{"compound": "KBi(CO3)2", "space_group": "C2/c", "method": "HSE06", "calculated band-gap energy [eV]": 5.8}
{"compound": "Ba6AsP2Cl3", "space_group": "C2/m", "method": "HSE06", "calculated band-gap energy [eV]": 1.8}
{"compound": "TiPtSi", "space_group": "F-43m", "method": "HSE06", "calculated band-gap energy [eV]": 1.7}
{"compound": "DyPS4", "space_group": "I41/acd", "method": "r²SCAN", "remark": "4f levels left out", "calculated band-gap energy [eV]": 2.6}
{"compound": "Ca-La-Zn compound Ca2La2Zn3", "space_group": "R-3m", "method": "r²SCAN", "calculated band-gap energy [eV]": 0.0}
{"compound": "SrAg2SiSe4", "space_group": "I222", "method": "HSE06", "calculated band-gap energy [eV]": 1.0}
{"compound": "RbNb2PSe10", "space_group": "Pc", "method": "HSE06", "calculated band-gap energy [eV]": 1.8}
{"compound": "GdRuO4", "space_group": "P-1", "method": "HSE06", "calculated band-gap energy [eV]": 1.9}